Computed values

PdAu2F8 (C2/m, monoclinic) by r2SCAN+rVV10 shifted to the HSE06 gap => optical constant n at 589 nm 2.06
InVSe3 (P21/m, monoclinic) by r2SCAN shifted to the HSE06 gap => b-axis refractive index at 589 nm 3.48, refractive index (589 nm, nearly ⊥ bc plane) 3.51, principal refractive index at 589 nm (axis inclined 9° to c) 4.38
Zr2I3Cl3 (P-62m) by r2SCAN+rVV10 shifted to the HSE06 gap => optical constant n at 589 nm 1.69
Tl2Hg2NiCl8 (C2/m, monoclinic) by r2SCAN+U+rVV10 shifted to the HSE06 gap => b-axis refractive index at 589 nm 2.00, principal refractive index at 589 nm (axis inclined 22° to c) 2.03, n (λ = 589 nm, E at 38° to a) 2.22
C12H7FeNO3S3 (P21, monoclinic) by r2SCAN+rVV10 shifted to the HSE06 gap => optical constant n at 589 nm 1.43
RbAgOsBr6 (C2) by r2SCAN+rVV10 shifted to the HSE06 gap => optical constant n at 589 nm 1.50, direct absorption coefficient at 589 nm 21 per μm
Ca5TaN4F2 (Amm2) by r2SCAN shifted to the HSE06 gap => n_a(589 nm) 0.87, b-axis refractive index at 589 nm 2.22, refractive index n_c at 589 nm 2.20
RbS3 (P-1, triclinic) by r2SCAN+rVV10 shifted to the HSE06 gap => optical constant n at 589 nm 2.04
AgNpBr4 (P2/m) by r2SCAN+rVV10 shifted to the HSE06 gap => n (λ = 589 nm, E at 28° to a) 1.98, principal refractive index at 589 nm (axis inclined 24° to c) 2.04, b-axis refractive index at 589 nm 2.17
BaGeMoO5 (C2/c, monoclinic) by r2SCAN+U shifted to the HSE06 gap => optical constant n at 589 nm 1.53
Ba6Ge2N (P21/c, monoclinic) by r2SCAN shifted to the HSE06 gap => b-axis refractive index at 589 nm 3.12, n (λ = 589 nm, E at 6° to a) 2.95, n(589 nm) nearly ⊥ ab 3.32
FrVS3 (P-1) by r2SCAN+rVV10 shifted to the HSE06 gap => n (λ = 589 nm, E at 40° to a) 2.36, principal refractive index at 589 nm (axis inclined 47° to c) 2.61, refractive index for 589 nm light polarised at an angle of 22° to the b-axis 2.94
LiPaBr4 (C2/m) by r2SCAN+rVV10 shifted to the HSE06 gap => optical constant n at 589 nm 1.64
Li2Pb3USe6 (C2/m, monoclinic) by r2SCAN+rVV10 shifted to the HSE06 gap => refractive index (589 nm, nearly ⊥ bc plane) 3.04, principal refractive index at 589 nm (axis inclined 4° to c) 3.13
LiBaPuS3 (P21/m, monoclinic) by r2SCAN+rVV10 shifted to the HSE06 gap => n (λ = 589 nm, E at 34° to a) 2.35, principal refractive index at 589 nm (axis inclined 48° to c) 2.69, b-axis refractive index at 589 nm 2.84
LaVO3 (P21/c, monoclinic) by r2SCAN+U shifted to the HSE06 gap => refractive index n_c at 589 nm 2.26, b-axis refractive index at 589 nm 2.26, n_a(589 nm) 2.65